DFT results

When As₃Te₂ in R3̄m is calculated with vdW-DF3-opt2, the density is 6.29 g/cm³, the formation energy with respect to competing phases is 50 meV per atom and the electronic density of states at the Fermi level N(EF) is 0.53 per eV per atom.